Simulation summary

Within r2SCAN+rVV10, SrPb3Se4 [Pm-3m] is found to have a total magnetic moment per atom of 0.0 μB/atom.
Within r2SCANh, FeSe [I-4m2] (remark: the magnetic order is undecided) is found to have a total magnetic moment per atom of 0.0 μB/atom.
LiTiRu2 [Fm-3m] was studied in r2SCAN, where its total magnetic moment per atom equals 0.0 μB/atom.
Within r2SCAN+rVV10, Ca1 Mg1 Pd1 Sn1 [F4̄3m] is found to have a total magnetic moment per atom of 0.0 μB/atom.
Within r2SCAN, Al4 Li2 Ni1 [Cmcm] is found to have a total magnetic moment per atom of 0.0 μB/atom.
C3 Cl2 Zr4 [P3̄m1] was studied in r2SCAN, where its total magnetic moment per atom equals 0.0 μB/atom.
Within r2SCAN, layered perovskite Sr2MoO4 [I4/mmm] is found to have a total magnetic moment per atom of 0.0 μB/atom.
Within r2SCAN, SrCaN4 [P4/mmm] is found to have a total magnetic moment per atom of 0.0 μB/atom.